r²SCAN+U+rVV10 shifted to the HSE06 gap run on Be2MnBr6 [Ibam] finished: refractive index n (λ → ∞) = 1.81, ion-clamped dielectric constant = 3.27, refractive index at 589 nm = 1.84, long-wavelength Δn = 0.026, birefringence at 589 nm = 0.026, Vd = 36
r²SCAN run on LaMg4Ag5 [P4/mmm] finished: average volume per atom = 19.7 Å^3/atom
r²SCAN+rVV10 run on CaTmInCl6 [P-31c] finished: ab-plane hole mass = 1.2 mₑ, hole effective mass along c = 0.86 mₑ
r²SCAN run on NbIr4Zn3 [P4/mmm] finished: ε2 at 3 eV excluding the intraband (Drude) term = 25, ε2 at 5 eV excluding the intraband (Drude) term = 11
r²SCAN run on La8PdAu2 [C2/m] finished: hyperbolic bandwidth = 0.00 eV, mean interband ε″ (800–2500 nm) = 52
r²SCAN run on Rb2PtF4 [P4/mmm] finished: formation enthalpy = -2.31 eV atom⁻¹
r²SCAN+U run on Ca2NiO4 [I4/mmm] finished: ε2 at 0.5 eV excluding the intraband (Drude) term = 9.2, ε2 at 0.75 eV excluding the intraband (Drude) term = 4.8, ε2 at 1 eV excluding the intraband (Drude) term = 5.1, ε2 at 1.25 eV excluding the intraband (Drude) term = 5.5, ε2 at 1.5 eV excluding the intraband (Drude) term = 3.6, ε2 at 2 eV excluding the intraband (Drude) term = 2.8
r²SCAN+rVV10 run on BaAg2GeSe3S [P1] finished: band-gap shift per unit pressure = -56.3 meV/GPa, calculated ∂Eg/∂(ln V) = 2.16 eV, calculated derivative of the smallest direct gap with respect to ln V = 2.16 eV, bulk modulus of elasticity = 38.4 GPa
r²SCAN run on TaVC2 [R-3m] finished: ε2 at 0.5 eV excluding the intraband (Drude) term = 61, ε2 at 0.75 eV excluding the intraband (Drude) term = 71, ε2 at 1 eV excluding the intraband (Drude) term = 47, ε2 at 1.25 eV excluding the intraband (Drude) term = 32, ε2 at 1.5 eV excluding the intraband (Drude) term = 20, ε2 at 2 eV excluding the intraband (Drude) term = 14
r²SCAN run on Hf2CuZn [Amm2] finished: Drude plasma frequency = 4.11 eV, rms band velocity at the Fermi level = 3.65 ×10⁵ m/s, product of electrical resistivity ρ and carrier mean free path λ = 11.3 ×10⁻¹⁶ Ω m², lowest free-carrier plasma energy = 3.10 eV, highest plasma frequency ωp in any direction = 4.55 eV, ρλ along the most favorable axis = 8.56 ×10⁻¹⁶ Ω m²
r²SCAN+rVV10 run on C9H14Cl4 [P-1] finished: average QTAIM atomic volume of C = 7.6 Å³, average QTAIM atomic volume of H = 6.1 Å³, average QTAIM atomic volume of Cl = 28.7 Å³
r²SCAN+U+rVV10 run on Li2VI4 [Cmmm] finished: net magnetic moment μ = 0.00 μB per atom
r²SCAN run on HfPd2Cu [Pmmn] finished: unscreened intraband plasma energy = 5.11 eV, minimum unscreened ħω_p over polarizations = 4.16 eV, ħω of the lowest plasmon = 11.25 eV, total solar absorptance of an opaque surface = 46 %, daylight transmission at 10 nm thickness = 24 %, hyperbolic bandwidth = 0.00 eV
r²SCAN run on LaPtAl [Pbcm] finished: L* = 78, a* (CIELAB colour) = 1, colour coordinate b* = 1, metric chroma C*ab = 2
r²SCAN run on CaZr4S8 [C2/m] finished: mean atoms-in-molecules (AIM) charge on Ca = 1.55 e, mean atoms-in-molecules (AIM) charge on Zr = 2.07 e, mean atoms-in-molecules (AIM) charge on S = -1.23 e
r²SCAN+rVV10 run on C5H8N6O [P-1] finished: single-crystal elastic constant C24 = 1.7 GPa, single-crystal elastic constant C25 = 6.0 GPa, single-crystal elastic constant C26 = 6.0 GPa, single-crystal elastic constant C34 = 8.5 GPa, single-crystal elastic constant C35 = -4.8 GPa, single-crystal elastic constant C36 = 5.1 GPa